Simulation summary

Task: estimate the PBEsol result for SiO2 (Fd-3m).
Answer: energy relative to the P41212 phase 10.02 meV per atom

Task: estimate the LDA result for GeSe2 (P6_3/mmc) (remark: doubtful: it includes the strain energy of another functional's geometry).
Answer: energy relative to the P41212 phase 181.6 meV per atom